{"formula": "WC", "sg": "P-6m2", "case": "free-standing 2.41 nm thick (0001) film, 17 atomic layers, both faces W-terminated", "xc": "PBEsol on rescaled r2SCAN geometries", "remark": "not checked against measurements", "energy ΔE above the bulk crystal at T = 0 K with W metal as the reservoir for atoms in excess of stoichiometry [eV/atom]": 0.194, "excess energy per unit nominal surface area at 0 K with metallic tungsten as the reference for surplus atoms [J/m2]": 3.63}
{"formula": "Zr(NEtMe)4 adsorbed on bare Mo(110)", "case": "non-dissociative adsorption, θ = 0.65 nm⁻²", "xc": "r2SCAN+rVV10", "min. d(N–Mo), adsorbate N to surface Mo [angstrom]": 2.29, "largest change in d(Zr–N) from the free to the adsorbed molecule [angstrom]": 0.161, "largest change in d(C–N) from the free to the adsorbed molecule [angstrom]": 0.025, "largest change in d(C–H) from the free to the adsorbed molecule [angstrom]": 0.025}
{"formula": "YAG (Al5Y3O12)", "case": "Cl atom occupying an O lattice site (ClO)", "xc": "hybrid DFT (HSE06)", "remark": "a lower state may be missing; a charge may not be stable; this method missed its lab check on levels", "spectral width of the emission at room temperature (h⁺ capture, initial q = 0) [eV]": 0.63}
{"formula": "amorphous InGaZnO_x (In/Ga/Zn molar ratio 4/1/1)", "case": "O atom (neighbours In at 2.18 Å (which has 5 O), In at 2.21 Å (6 O), In at 2.23 Å (6 O), Zn at 2.30 Å (5 O); 4.8 Å from the defect) at an O vacancy holding one H (charge 0; as H on metal; the missing O was bonded to 3 In and 1 Zn; nearest metals Zn at 1.6 Å, In at 2.1 Å, In at 2.2 Å, In at 3.6 Å and In at 3.6 Å)", "xc": "LAK on r2SCAN geometries", "remark": "not checked against measurements; a learned potential made the glass; this form is never the stable one in HSE06", "¹⁷O Fermi contact term [MHz]": -57.2, "oxygen-17 principal hyperfine parameter A of smallest magnitude [MHz]": -42.9, "¹⁷O hyperfine tensor eigenvalue of second-largest magnitude [MHz]": -43.3, "largest-magnitude ¹⁷O A-tensor principal component [MHz]": -85.4}
{"formula": "bixbyite In2O3", "sg": "Ia-3", "case": "F–F defect pair (F_i–F_i), charge -1, spin 1/2, about C1 symmetry, nucleus: In with 6 O at 2.07 to 2.21 Å, 2.13 Å from the atom with the most spin", "xc": "PBEsol on HSE06 geometries", "NQCC of ¹¹⁵In [MHz]": 169, "atomic spin population (Voronoi partitioning) [electrons]": -0.005}
{"formula": "Ru(0001) with its terrace covered by 1.0 F per nm²", "case": "etch step *RuF4 + *F → RuF5(g) (the Ru is an adatom, and takes F from the terrace), 1.01 nm^2 surface supercell", "xc": "r2SCAN+rVV10", "remark": "other bonds change too", "r(Ru-F) at the TS, bond formed [angstrom]": 2.33, "Ru–F separation at the saddle point (shortest of 3 bonds broken in the reaction) [angstrom]": 2.01, "length of the longest of 3 scissile Ru-F bonds in the transition-state geometry [angstrom]": 3.61, "ν_imag of the transition state (lower bound) [cm-1]": 168}
{"formula": "S-doped GaAs (F-43m, 6.25% of As sites substituted, 1.4×10²¹ cm⁻³)", "case": "neutral dopants in a periodic supercell, undoped r2SCAN lattice parameters, without SOC", "xc": "LAK on r2SCAN geometries", "remark": "the same calculation in HSE06 missed its lab check", "ΔE_BM (pristine host, rigid-band model, equal electron density) [eV]": 0.758, "optical effective mass m*_opt from rigidly filling the undoped host's conduction band with as many electrons [mₑ]": 0.249, "unscreened plasma energy of the undoped host in the rigid-band approximation at the same electron concentration [eV]": 2.76}
{"formula": "CoSi2", "case": "(132) slab, fluorite structure, unreconstructed, vicinal to (111), terraces terminated by a complete Si-Co-Si trilayer, third most stable edge termination in PBEsol at mid-range chemical potentials, lowest-coordinated atom 4-fold Co, Si deficit of 1 per period relative to bulk plus terraces", "xc": "r2SCAN+rVV10 on rescaled PBEsol geometries", "remark": "not checked against measurements", "surface energy per unit area (chemical potentials midway between the pure elements' limits) [J/m2]": 2.49}
{"formula": "amorphous In-Ga oxide (In:Ga = 3:1)", "case": "Ga atom (neighbours O at 1.83, 1.89, 1.89 and 2.06 Å; nearest metal In at 2.96 Å; 1.69 Å from the defect) at an O vacancy (charge +1; the missing O was bonded to 3 In and 1 Ga; nearest metals Ga at 1.7 Å, In at 1.9 Å, In at 2.4 Å, In at 3.2 Å and Ga at 3.4 Å)", "xc": "HSE06 on r2SCAN geometries", "remark": "not checked against measurements; a learned potential made the glass; it may ionize in a larger cell; this method's Ga and In couplings were 30 to 70% too small in two measured radicals; the isotropic part lacks core polarization; this form is never the stable one in HSE06", "isotropic hyperfine parameter for ⁶⁹Ga [MHz]": 787, "smallest-magnitude principal value of the ⁶⁹Ga hyperfine tensor [MHz]": 754, "⁶⁹Ga hyperfine tensor eigenvalue of second-largest magnitude [MHz]": 757, "principal ⁶⁹Ga HFCC (largest in magnitude) [MHz]": 852}
{"formula": "intact H2 molecule in the interstitial space of amorphous In–Ga–Zn oxide (In/Ga/Zn = 3/1/2)", "case": "electron chemical potential at the CBM, H2 gas reservoir", "xc": "DFT (r2SCAN)", "remark": "a learned potential made the glass; not checked against measurements", "std. dev. of E_form among sites neighboring voids where H2 does not dissociate (charge 0) [eV]": 0.16}
{"formula": "zinc-blende Ge0.5Si0.5", "case": "Ta interstitial (Ta_i), optimal growth conditions for doping, Ta at -1.38 eV on a chemical-potential scale where the pure element is 0", "xc": "r2SCAN with HSE06 band edges", "remark": "a lower state may be missing; not checked against measurements", "E_f(q = +2, E_F = E_VBM) [eV]": 4.17, "E_f(q = +1, E_F = E_VBM) [eV]": 4.35, "E_f(q = 0, E_F = E_VBM) [eV]": 4.85, "E_f(q = -1, E_F = E_VBM) [eV]": 5.79, "defect formation energy at mid-gap [eV]": 4.85}
{"formula": "Au", "sg": "Fm-3m", "case": "free-standing 0.73 nm thick (110) film, 5 atomic layers, 300 K, current along [1-10]", "xc": "PBEsol on rescaled r2SCAN geometries", "remark": "not checked against measurements", "conductance per unit width in the ballistic limit [G₀/nm]": 9.22, "area-specific ballistic conductance G_bal/A [×10¹⁵ S/m²]": 0.990, "ballistic conductance per area normalized to the bulk value": 1.08, "σ/σ_bulk (same constant τ)": 1.03}
{"formula": "bare Cu(111)", "case": "reaction [C2H5O]* + HfCl4 → Cl* + [C2H5O]HfCl3 at a full inhibitor layer of ethanol (bound by EtOH → C2H5O* + ½ H2; 4.7 per nm²), 1.48 nm² cell, gas at 10 Pa", "xc": "transition-state theory on rev-vdW-DF2//r2SCAN+rVV10", "remark": "not checked against measurements; a lower path may exist; from a constrained structure, not a true saddle; the top may be a constrained point on the way into the layer; with estimated vibrations", "common logarithm of the forward reaction rate coefficient (per second, from the adsorbed state) at 250 °C": 9.4}
{"formula": "TaC", "sg": "Fm-3m", "case": "Au impurity, Δμ_i ≤ 0 and vacancy E_f ≥ 0 as the only bounds on the rich limits, no limits from other compounds", "xc": "optB86b-vdW on r2SCAN geometries", "remark": "not checked against measurements", "equilibrium E_a for interstitial diffusion from the ground-state site, Ta-rich [eV]": 8.85, "equilibrium E_a for interstitial diffusion from the ground-state site, C-rich [eV]": 8.25}
{"formula": "vacuum-separated HfO2 (010) slab containing 6 cation planes and constructed from the non-centrosymmetric orthorhombic structure (space group Pca2_1)", "case": "top and bottom surfaces each with 1 NH replacing oxygen per 26 Å² cell, polar direction c", "xc": "HSE06 on r2SCAN+rVV10 geometries", "remark": "not checked against measurements; sensitive to the arrangement of H", "absolute vacuum-level difference between the two surfaces [eV]": 0.00, "ionization energy shift with respect to the bare film (referenced to the bulk band edge, average of both faces) [eV]": -0.85}
{"formula": "clean W(110)", "case": "N atom (bonded to 2 C and Hf, and to W of the surface; one of 3 alike) of intact adsorbed HfCp(NMe2)3, surface coverage 0.88 nm⁻²", "xc": "PBEsol ΔSCF on r2SCAN+rVV10 geometries", "remark": "not checked against measurements", "work-function-corrected N 1s BE shift (adsorbate-free surface Φ added) relative to N coordinated to 2 C and one Hf in tris(dimethylamino)cyclopentadienylhafnium vapor [eV]": 1.06}
{"formula": "gaseous CF3C≡CF", "case": "name: tetrafluoropropyne", "xc": "ωB97X-D3(BJ)", "E_ZPE [eV]": 0.735, "lowest harmonic wavenumber ν̃_min [cm-1]": 115, "highest harmonic frequency ω_max [cm-1]": 2498}
{"formula": "splitting of a free SnH2F2 molecule into neutral SnHF2 and H fragments", "xc": "B2GP-PLYP-D3(BJ)//ωB97X-D3(BJ)", "remark": "not checked against measurements", "ΔE_diss(0 K) [eV]": 3.01}
{"formula": "NbAl3", "sg": "I4/mmm", "case": "Co atom occupying a Nb lattice site (CoNb), TiAl3 prototype, Pearson symbol tI8", "xc": "PBEsol + defect scattering theory", "remark": "not checked against measurements; only the initial slope, as a whole at.% may add far less", "isotropic average of the dilute-limit defect resistivity per at.% [μΩ cm per at.%]": 133}
{"formula": "monolayer MoS2 on a polar monolayer of CuBiP2S6", "case": "2×2 on 1×1 cells, the polar layer strained to fit, as the polar layer's dipole switches from away from MoS2 to toward it", "xc": "optB86b-vdW", "remark": "not checked against measurements", "change in total energy per unit area [meV Å⁻²]": -1.13, "change in electrostatic potential discontinuity (vacuum above the slab minus vacuum below it) [V]": 0.535, "change in the conduction band discontinuity ΔE_c (MoS2 minus polar layer) [eV]": -0.371, "change in the interlayer electrostatic potential offset (mean over MoS2 atoms minus mean over polar-layer atoms) [V]": 0.271}
{"formula": "Langmuir–Hinshelwood step TiI* + H* → Ti* + HI* on the N/Ti-terminated (100) face of TiN", "xc": "harmonic transition-state theory on r2SCAN+rVV10//rev-vdW-DF2", "remark": "the same calculation in rev-vdW-DF2 missed its lab check on barriers; no saddle, and the path may rise further", "log10 of the site-normalized forward rate constant in s⁻¹ at unit coverages, 200 °C": -16.5, "log10 of the site-normalized forward rate constant in s⁻¹ at unit coverages, 300 °C": -11.2, "log10 of the site-normalized forward rate constant in s⁻¹ at unit coverages, 400 °C": -7.5}
{"formula": "Sc(CH3C(O)CHC(CH2)O) on the Al/Sc-terminated Al3Sc(111) surface", "xc": "RPBE//rev-vdW-DF2", "remark": "the same calculation in rev-vdW-DF2 missed its lab check", "formation energy taking Sc(s), CH4(g), H2O(g) and H2(g) as the reference states [eV]": 4.33}
{"formula": "bare Rh(111)", "case": "N atom (bonded to O and N, and to Rh of the surface) of intact adsorbed N2O, coverage 1.01 per nm²", "xc": "RPBE ΔSCF on r2SCAN+rVV10 geometries", "remark": "at best metastable, as a reacted form is lower", "N 1s BE (vs. E_F, one-point calibration to experiment) [eV]": 400.85}
{"formula": "amorphous GaZnO_x (Ga/Zn = 5/1)", "case": "13 O atoms (those within 4 Å of the defect) at an O vacancy (charge 0; the missing O was bonded to 3 Ga; nearest metals Ga at 1.4 Å, Ga at 1.5 Å, Ga at 2.1 Å, Ga at 3.2 Å and Ga at 3.3 Å)", "xc": "DFT (r2SCAN)", "remark": "not checked against measurements; a learned potential made the glass", "mean initial-state ΔE_B(O 1s) relative to the same atoms with no defect [eV]": 0.10}
{"formula": "amorphous InGaZnO4", "case": "O atom (neighbours Zn at 1.86 Å (which has 3 O), In at 2.04 Å (5 O), In at 2.10 Å (5 O); 3.3 Å from the defect) at an O vacancy (charge +2; the missing O was bonded to 2 In and 1 Ga; nearest metals In at 2.3 Å, Ga at 2.9 Å, In at 3.0 Å, Ga at 3.7 Å and Ga at 3.8 Å), 1 eV broadening, energy scale calibrated to ZnO's measured peak", "xc": "r2SCAN with a full core hole", "remark": "such values missed their lab check; a learned potential made the glass", "O K-edge absorption threshold (taken at a cross-section of 0.25 Mb) [eV]": 531.22, "center of mass of the O K-edge XAS spectrum between 528 and 548 eV [eV]": 538.25, "energy position of peak 1 of 4 in the O K-edge X-ray absorption near-edge structure [eV]": 532.4, "E_peak (O K-edge XAS, 2nd of 4 peaks) [eV]": 535.5, "energy of the 3rd of 4 peaks in the O K-edge XAS spectrum [eV]": 539.1, "location of the 4th of 4 maxima in the O K-edge absorption cross-section [eV]": 544.2}
{"formula": "beta-Ga2O3", "sg": "C2/m", "case": "six-coordinate (octahedral) Ga site", "xc": "DFT-PBEsol", "Ga–O interatomic distance (3 closest O neighbours) [angstrom]": 1.95, "Ga–O bond-stretching force constant (3 nearest O neighbours) [eV/Å²]": 5.7, "4th shortest Ga–O interatomic distance [angstrom]": 2.02, "bond-stretching force constant k between Ga and its 4th closest O atom [eV/Å²]": 3.2, "distance from Ga to each of its 5th through 6th closest O neighbors [angstrom]": 2.08, "k_stretch(Ga–O) for the 5th–6th nearest O [eV/Å²]": 1.2}
{"formula": "Nb3B4", "sg": "Immm", "case": "relaxed using the r2SCAN functional, a the shortest axis and c the longest", "xc": "DFT (r2SCAN)", "G/A (ballistic) across (001) [×10¹⁵ S/m²]": 0.620, "G/A (ballistic) across (100) [×10¹⁵ S/m²]": 0.813, "G/A (ballistic) across (010) [×10¹⁵ S/m²]": 0.721, "G/A (ballistic) across (110) [×10¹⁵ S/m²]": 0.730, "G/A (ballistic) across (101) [×10¹⁵ S/m²]": 0.806, "G/A (ballistic) across (011) [×10¹⁵ S/m²]": 0.717}
{"formula": "a-Si3N4 with 4.3 F/nm² and 4.3 NH/nm²", "case": "HfCl4 adsorbed, simulation cell cross-section 1.16 nm²", "xc": "transition-state theory on HSE06-D3(BJ)//r2SCAN+rVV10", "remark": "not checked against measurements; one patch of a glass that a learned potential made; the slab has a lower form", "Arrhenius activation energy for molecular desorption (250 °C) [eV]": 1.05, "log10 of the rate coefficient for molecular desorption in s⁻¹ at 150 °C": 4.3, "log10 of the rate coefficient for molecular desorption in s⁻¹ at 250 °C": 6.7, "log10 of the rate coefficient for molecular desorption in s⁻¹ at 350 °C": 8.3, "log10 of the rate coefficient for molecular desorption in s⁻¹ at 450 °C": 9.4}
{"formula": "Si(100)-(2×1):Cl with one Cl per dimer atom", "case": "reaction HfCl4 → HfCl4 (which only trades Cl with the surface, and is left with no bond to it), simulation cell cross-section 1.18 nm²", "xc": "r2SCAN+rVV10", "d_TS(Cl–Si) of the bond formed in the reaction [angstrom]": 2.40, "d_TS(Si–Cl) of the bond cleaved in the reaction [angstrom]": 2.44, "lower bound on ν_imag of the transition state [cm-1]": 52, "zero-point energy correction to the transition-state energy relative to the separated reactants [eV]": 0.01}
{"formula": "alpha-quartz SiO2", "sg": "P3221", "case": "F on O's site next to a vacancy of Si, charge +1, C1 symmetry, atom: the defect's F, with 1 Si as neighbours", "xc": "DFT (r2SCAN)", "remark": "further local modes may be missing", "on-site IFC along the stiffest principal axis (rest of the lattice fixed) [eV/Å²]": 37.4, "self-force constant along the middle principal axis with the rest of the lattice frozen [eV/Å²]": 4.13, "minimum principal value of the onsite force-constant tensor Φ_ii (all other atoms clamped) [eV/Å²]": 3.34}
{"formula": "amorphous InZnO_x (In/Zn = 2/1)", "case": "O atom (bonded to 2 In and 2 Zn; to 3 In and 2 Zn without the defect; 3.24 Å from the defect) at an O vacancy holding one H (charge -1; as H on metal; the missing O was bonded to 3 In; nearest metals In at 2.0 Å, In at 2.0 Å, In at 2.2 Å, In at 3.3 Å and In at 3.8 Å)", "xc": "LAK on r2SCAN geometries", "remark": "such values missed their lab check; a learned potential made the glass; the structure isn't a minimum in HSE06; it may ionize in a larger cell; metals trap two of the electrons, and in HSE06 such forms are almost never as stable as charge +1; includes a lasting rearrangement of the glass", "¹⁷O quadrupolar coupling constant C_Q [MHz]": -2.60}
{"formula": "PbCa", "sg": "P4/mmm", "case": "relaxed using the r2SCAN functional", "xc": "PBEsol + Boltzmann transport with a constant mean free path", "remark": "not checked against measurements; the lattice has imaginary phonons at 295 K in one or more functionals", "transverse orbital magnetoresistance ratio averaged over three axes for field times mean free path of 100 T nm [%]": 1.3, "transverse orbital magnetoresistance ratio averaged over three axes for field times mean free path of 1000 T nm [%]": 30, "relative resistivity change from orbital motion in a longitudinal magnetic field, averaged over three axes at Bℓ = 100 T nm [%]": 0.39, "relative resistivity change from orbital motion in a longitudinal magnetic field, averaged over three axes at Bℓ = 1000 T nm [%]": 10}